Calculations on NaCrSnF6 (space group P-31c) with r²SCAN+U yield a calculated minimum direct energy gap of 3.33 eV and a calculated band gap with SOC of 3.16 eV. With GW (G₀W₀@r²SCAN), we obtain for AlInN2 (space group Pmc2_1) a calculated minimum direct energy gap of 2.81 eV, a Z_VBM of 0.77, a Z_CBM of 0.81, a calculated band gap with SOC of 2.81 eV and a calculated direct band gap with SOC of 2.81 eV. Experiment gives Al0.5In0.5N (alloy, wurtzite, P63mc) an optical gap of 2.56 eV (film, sputtered on sapphire, degenerate n-type 10^20-10^21 cm-3, Burstein-Moss shifted).